DFT results

Formula & System & Method & Remark & Ru Bader charge (ground state) [e] & Q$_{Bader}$ of Ru (final state, incl. core-hole charge) [e] \\
\hline
bare Ru(0001) & surface Ru atom (bonded to H and 9 Ru; level with the adsorbate-free surface's top heavy atom) beside reacted Hf(MeCp)2Me(OMe) (split into C13H17HfO (on Ru) and CH3 (on Ru)), coverage 0.63 per nm² & r2SCAN on r2SCAN+rVV10 geometries & other products may be lower & 0.01 & -0.26 \\